Within r2SCAN, HfAuGa in No. 187 is found to have a reflectivity (450 nm) of 54 %, a reflectivity (550 nm) of 53 %, a reflectivity (633 nm) of 52 % and a reflectivity (650 nm) of 52 %.

Within r2SCAN, Ca2Ti6O11N2 in No. 8 is found to have an energy above the convex hull of 82 meV atom⁻¹, an energy of cohesion of 6.52 eV/atom and a density of 3.68 g/cm³.

Within r2SCAN, Ni5RuGa6 in Cmmm is found to have an interband imaginary permittivity ε″ at 3 eV of 9.4 and an interband imaginary permittivity ε″ at 5 eV of 12.

Within r2SCAN, La10Y9S27 in No. 12 is found to have an electron occupation of the 5d subshell per lanthanum atom of 1.8, an electron occupation of the 4f subshell per lanthanum atom of 0.2, a centroid of the occupied La 4f PDOS (E_F = 0) of -3.47 eV, an electron occupation of the 4d subshell per yttrium atom of 1.8, an electron occupation of the 3p subshell per sulfur atom of 4.7 and a centroid of the occupied S 3p PDOS (E_F = 0) of -4.08 eV.

Ca5Ga2Si in I4/mcm was studied in r2SCAN, where its ρλ product along the least favorable axis equals 44.2 ×10⁻¹⁶ Ω m² and its current spin polarisation P equals -3 %.

Ca3Pd3Zn in No. 63 was studied in r2SCAN, where its stiffness matrix element C11 equals 99.2 GPa, its stiffness matrix element C12 equals 46.7 GPa, its stiffness matrix element C13 equals 48.5 GPa, its stiffness matrix element C22 equals 85.6 GPa, its stiffness matrix element C23 equals 48.8 GPa and its stiffness matrix element C33 equals 89.4 GPa.

WPd4Pt4 in No. 139 was studied in r2SCAN, where its interband imaginary permittivity ε″ at 3 eV equals 17 and its interband imaginary permittivity ε″ at 5 eV equals 5.6.

Ni(NH2SO3)2·4H2O in No. 2 was studied in r2SCAN+U+rVV10, where its cell volume per atom equals 8.8 Å³ per atom.